First-principles data

compound & case & method & remark & result \\
\hline
dehydrated a-SiO2 (strained, exposed Si sites, 1.4 free OH nm⁻²) & C atom (in C5H7O2; bonded to H and 2 C) of reacted acetylacetone (enol) (split into C5H7O2 (on Si) and H (on O)), adsorbed at a surface density of 0.69 × 10¹⁴ per cm² & r2SCAN on r2SCAN+rVV10 geometries & one small patch, and a learned potential made the glass; the surface is metastable, as it has a lower form; other products may be lower & ground-state Bader charge of C 0.11 e; Bader charge on core-ionised C, counting the hole's positive charge -1.26 e; Bader electrons gained by the adsorbate upon core-hole creation (overestimates the charge transfer) 0.12 \\
hydroxylated (-111) surface of monoclinic HfO2 with 2.3 terminal and 2.3 bridging OH groups per nm² & C atom (in C5H7O2; bonded to O and 2 C; one of 2 alike) of reacted acetylacetone (enol) (split into C5H7O2 (on Hf) and H (on O)), adsorbed at a surface density of 0.76 × 10¹⁴ per cm² & r2SCAN on r2SCAN+rVV10 geometries & other products may be lower & ground-state Bader charge of C 0.76 e; difference between the highest and lowest initial-state C 1s shifts of like atoms 0.07 eV \\